oxygen interstitial in a-InGaZnO₄, peroxide site, bond lengths at q = 0: O(1)–Ga 1.91 Å, O(1)–In 2.13 Å, O(2)–In 2.19 and 2.33 Å / HSE06 (relaxed in HSE06) (remark: a learned potential made the glass; not checked against measurements, and a related check on crystals missed; one site in one model; includes a lasting rearrangement of the glass) / effective correlation energy U: -0.65 eV
a-InGaZnO (In:Ga:Zn = 2:1:2) with one O atom replaced by N, O site originally coordinated by Ga (1.82 Å) and three In (2.17, 2.27 and 2.31 Å) / HISS (remark: a learned potential made the glass; not checked against measurements, and a related check on crystals missed; a single hole may be bound too weakly; one site in one model) / effective correlation energy U: -0.25 eV
C interstitial near the SiO₂/4H-SiC(112̄0) interface, in amorphous SiO₂, 0.9 Å from interface 1, coordinated by 1 C and 2 Si in charge state +2 and by 1 C and 2 Si in charge state -2 / HISS (remark: one site in one model; includes a wider rearrangement of the stack; the defect moves or rebonds away from this site; not converged with the cell's size; the same calculation in HSE06 missed its lab check) / effective correlation energy U for defect charge q = -1: 0.69 eV
a-InGaZnO (In:Ga:Zn = 3:1:1) with one O atom replaced by N, on the O site with neighbors Zn (1.96 Å), Zn (2.06 Å), In (2.08 Å) and Zn (2.14 Å) in the pristine host / DFT-r2SCAN (remark: a learned potential made the glass; not checked against measurements, and a related check on crystals missed; a single hole may be bound too weakly; one site in one model; in a larger cell the conduction band may take its electrons) / effective correlation energy U: 0.58 eV
self-trapped hole center in the peroxide configuration (q = +2) in amorphous In-Ga-Zn oxide (10:1:1 cation ratio), on atoms within a few Å of an O site at the VBM, initially bonded to Zn (1.91 Å), In (2.09 Å) and In (2.11 Å) / DFT-HSE06 (remark: a learned potential made the glass; not checked against measurements, and a related check on crystals missed; a single hole may be bound too weakly; one site in one model; a lower form of another sort isn't counted) / effective correlation energy U: -0.81 eV
amorphous indium zinc oxide (In:Zn = 2:1) with self-trapped holes forming a peroxide defect of charge +2, on atoms within a few Å of an O site at the top of the valence band, originally bonded to Zn at 1.91 Å, Zn at 2.13 Å, In at 2.14 Å, In at 2.18 Å / HISS (remark: a learned potential made the glass; not checked against measurements, and a related check on crystals missed; a single hole may be bound too weakly; one site in one model; includes a lasting rearrangement of the glass) / effective correlation energy U: -1.10 eV
H interstitial near the Al₂O₃/4H-SiC(0001) interface, 4.9 Å into the amorphous Al2O3 from interface 1, the Si face, (0001), of 4H-SiC against Al2O3, bonded to 1 O at charge +1, bonded to 2 Al at charge -1 / DFT-r2SCAN (remark: one site in one model; its depth differs with its charge; the same calculation in HSE06 missed its lab check) / effective correlation energy U for defect charge q = 0: -2.96 eV
a-InGaZnO (In:Ga:Zn = 1:1:2) with one O atom replaced by N, mean over 3 sites with 1 In + 1 Ga + 2 Zn around the replaced O / DFT-HSE06 (remark: a learned potential made the glass; not checked against measurements, and a related check on crystals missed; a single hole may be bound too weakly) / effective correlation energy U: -0.08 eV
self-trapped hole center in the peroxide configuration (q = +2) in amorphous In-Ga-Zn oxide (4:1:1 cation ratio), on atoms within a few Å of an O site at the VBM, initially bonded to Zn (1.98 Å), In (2.05 Å) and In (2.13 Å) / HISS (remark: a learned potential made the glass; not checked against measurements, and a related check on crystals missed; a single hole may be bound too weakly; one site in one model) / effective correlation energy U: -1.94 eV
SiO2 on Si(001) (model 2), Si dangling bond (backed by three Si, a model of the Pb1 centre) near the interface, 1.1 Å into the Si from interface 2 / DFT-r2SCAN (remark: one site in one model; the same calculation in HSE06 failed its lab check) / effective correlation energy U for defect charge q = 0: 1.04 eV
molecular O₂ trapped interstitially in an amorphous In/Ga/Zn oxide, In:Ga:Zn = 3:1:2, adjacent to a void, where the 0 charge state is a spin-triplet O₂ molecule with one O coordinated to In at 2.59 Å and the other to no cation / HSE06 (relaxed in HSE06) (remark: a learned potential made the glass; not checked against measurements, and a related check on crystals missed; one site in one model) / effective correlation energy U: 0.29 eV
H_i near the SiO₂/Si₀.₅Ge₀.₅(001) interface, Si₀.₅Ge₀.₅ strained to Si, Si₀.₅Ge₀.₅ side of interface 1 at 8.4 Å, 1 Ge + 1 Si bonded (q = +1) and 1 Si bonded (q = -1) / DFT-r2SCAN (remark: one site in one model; the same calculation in HSE06 missed its lab check) / effective correlation energy U for defect charge q = 0: -0.42 eV
peroxide defect formed by hole self-trapping (charge state +2) in a-In₂O₃, residing within a few Å of an O atom with states at the top of the valence band, original first shell: In at 2.05, 2.07 and 2.08 Å / DFT-HSE06 (remark: a learned potential made the glass; not checked against measurements, and a related check on crystals missed; a single hole may be bound too weakly; one site in one model; includes a lasting rearrangement of the glass) / effective correlation energy U: -0.54 eV
an O vacancy near the interface of GeO2 on Ge(001), 4.9 Å into the amorphous GeO2 from interface 2, at a site bonded to 2 Ge / TASK (remark: one site in one model; the same calculation in HSE06 missed its lab check) / effective correlation energy U for defect charge q = -1: -0.35 eV
an O vacancy near the interface of amorphous HfO2 on monolayer MoS2, 5.2 Å into the amorphous HfO2 from interface 1, at a site bonded to 4 Hf / HISS (remark: one site in one model; a nearby site is lower; a lower state of another sort isn't counted; not converged with the cell's size; a lower structure may be missing; the same calculation in HSE06 missed its lab check) / effective correlation energy U for defect charge q = +1: -0.56 eV
N_O in amorphous Ga-Zn oxide (Ga:Zn = 5:1), 3-fold O site, pre-defect bonds to Ga of 1.82/1.84/1.95 Å / HISS (remark: a learned potential made the glass; not checked against measurements, and a related check on crystals missed; a single hole may be bound too weakly; one site in one model; may include the glass's own relaxation; includes a lasting rearrangement of the glass) / effective correlation energy U: -0.43 eV
O₂ interstitial in amorphous In-Ga oxide with a cation ratio of In:Ga = 3:1, adjacent to a void, where the 0 charge state is a spin-triplet O₂ molecule with one O coordinated to In at 2.64 Å and the other to no cation / HISS (remark: a learned potential made the glass; not checked against measurements, and a related check on crystals missed; one site in one model) / effective correlation energy U: 0.47 eV
Ga vacancy near the interface of Al2O3 on GaN(0001), GaN (0001) Ga-face against Al₂O₃, interface 1, 6.1 Å into GaN, site bonded to 4 N / HISS (remark: one site in one model; a broken-symmetry spin state; the same calculation in HSE06 missed its lab check) / effective correlation energy U for defect charge q = 0: 0.49 eV
N on O's site in amorphous Ga-Zn oxide (Ga:Zn = 1:1), at an O site originally bonded to Ga at 1.80 Å, Zn at 1.85 Å, Zn at 1.96 Å / HISS (remark: a learned potential made the glass; not checked against measurements, and a related check on crystals missed; a single hole may be bound too weakly; one site in one model) / effective correlation energy U: 0.82 eV
an interstitial O2 molecule in amorphous In-Ga-Zn oxide (In:Ga:Zn = 2:1:3), at a site beside a void where it rests at charge 0 as a triplet O2 molecule, with O bonded to Zn at 2.32 Å, and O bonded to Zn at 2.35 Å / DFT-HSE06 (remark: a learned potential made the glass; not checked against measurements, and a related check on crystals missed; one site in one model; includes a lasting rearrangement of the glass) / effective correlation energy U: 0.04 eV
self-trapped hole center in the peroxide configuration (q = +2) in amorphous In-Ga-Zn oxide (1:3:2 cation ratio), on atoms within a few Å of an O site at the top of the valence band, originally bonded to Zn at 1.93 Å, Zn at 2.07 Å, In at 2.09 Å, Zn at 2.14 Å / DFT-HSE06 (remark: a learned potential made the glass; not checked against measurements, and a related check on crystals missed; a single hole may be bound too weakly; one site in one model) / effective correlation energy U: -0.71 eV
an O vacancy near the interface of amorphous Al2O3 on β-Ga2O3(-201), 1.0 Å into the amorphous Al2O3 from interface 2, at a site bonded to 3 Al / TASK (remark: one site in one model; a lower structure may be missing; the same calculation in HSE06 missed its lab check) / effective correlation energy U for defect charge q = +1: -0.89 eV
an O vacancy near the interface of amorphous Al2O3 on amorphous In3GaZn2O8, 1.4 Å into the amorphous In3GaZn2O8 from interface 2, at a site bonded to 1 Ga + 2 In + 1 Zn / DFT-r2SCAN (remark: one site in one model; not converged with the cell's size; a lower structure may be missing; the same calculation in HSE06 missed its lab check) / effective correlation energy U for defect charge q = +1: -0.48 eV
trivalent silicon defect bonded to two Si atoms and one O atom near the interface of La-doped HfO₂/SiO₂ on Si(001), top interface SiO₂/Si(001), no. 1, 0.5 Å on the Si side / HISS (remark: one site in one model; the same calculation in HSE06 failed its lab check) / effective correlation energy U for defect charge q = 0: 1.13 eV